formula	space group	functional	result
In2Sc2AlN5	R3m, No. 160	r2SCAN	energy of formation -1.06 eV per atom
Ba2MgCrO6	Fm-3m, No. 225	r2SCAN	shear modulus (Hill average) 82.44 GPa; Young's modulus (Hill average) 206.0 GPa; Poisson's ratio (Hill average) 0.249; longitudinal speed of sound in a polycrystal 6.445 km/s; transverse speed of sound in a polycrystal 3.724 km/s